Simulation summary

## AuBaInZn [R3m, No. 160]
optPBE-vdW results
remark: doubtful: it includes the strain energy of another functional's geometry
energy of formation: -0.44 eV/atom

## CdPb5S6 [P-3m1, No. 164]
MS-PBEl results
remark: doubtful: it includes the strain energy of another functional's geometry
energy of formation: -0.44 eV/atom

## Pb2CdS3 [Immm]
r2SCAN results
energy of formation: -0.67 eV/atom

## Ti3N [R-3c]
LDA results
remark: doubtful: it includes the strain energy of another functional's geometry
energy of formation: -1.22 eV/atom

## ordered Sr4Te0.5Se2.5 [C2/m, No. 12]
PET-OMAD-S (machine-learned potential) results
energy of formation: -1.68 eV/atom

## Sr2Zr3O8 [C2/m]
BEEF-vdW results
remark: doubtful: it includes the strain energy of another functional's geometry
energy of formation: -3.38 eV/atom

## Co6Cu2IrRu6 [Cm, No. 8]
r2SCAN results
remark: not the ground state; doubtful: it includes the strain energy of another functional's geometry
energy of formation: 0.24 eV/atom

## AsSTh [P4/nmm, No. 129]
PBEsol results
energy of formation: -1.62 eV/atom

## Mg8Au3Bi2 [Cmmm]
PBEsol results
energy of formation: -0.38 eV/atom

## In2AlN2As [Imm2]
SevenNet-0 (machine-learned potential) results
energy of formation: -0.18 eV/atom

## Co3Fe3NiPt [C2/m, No. 12]
AM05 results
remark: doubtful: it includes the strain energy of another functional's geometry
energy of formation: -0.03 eV/atom

## Ge3O4Se2 [P1, No. 1]
OFR2 results
energy of formation: -1.08 eV/atom

## Ag4CuZn5 [P4/mmm]
PET-MAD-S 1.6 (machine-learned potential) results
energy of formation: -0.05 eV/atom

## InO4W [C2/m, No. 12]
revTPSS results
remark: doubtful: it includes the strain energy of another functional's geometry
energy of formation: -1.76 eV/atom

## BiLa2S [R-3m, No. 166]
PBEsol results
energy of formation: -1.59 eV/atom

## La4N2Sb [Cmcm, No. 63]
PBEsol results
energy of formation: -1.15 eV/atom